First-principles data

orthorhombic ordered Mg₀.₇₅Zn₀.₂₅O (space group Cmmm, #65) by r2SCAN+rVV10 → me* 0.33 m_e
tetragonal K₂CdGeO₄ (space group I-4, #82) by rMGGAC → me* 0.42 m_e